Computed values

Within HSE06, a neutral platinum vacancy in Mg-Sc-Pt compound MgScPt (Pnma) (24-atom simulation cell, with respect to the elemental phases) (remark: doubtful: it includes the strain energy of another functional's geometry) is found to have a formation enthalpy of 3.21 eV.

Within WC, a neutral N-on-As antisite in B3NPAs (Cm) (24-atom cell, from the pure elements) (remark: doubtful: it includes the strain energy of another functional's geometry) is found to have a formation enthalpy of -1.27 eV.